At the r²SCAN level, a Zn atom (bonded to 4 O; 3.84 Å from the defect) at an O vacancy holding two H (charge +2; as one H on metal and a hydroxyl; the missing O was bonded to 1 In and 2 Ga; nearest metals Ga at 1.7 Å, In at 2.2 Å, Ga at 2.5 Å, Zn at 3.0 Å and Ga at 3.5 Å) in low-density amorphous InGaZnO4 (5.53 g/cm³) (remark: such values missed their lab check; a learned potential made the glass) shows a QCC C_Q for Zn-67 of 26.9 MHz and a quadrupolar asymmetry of 0.06.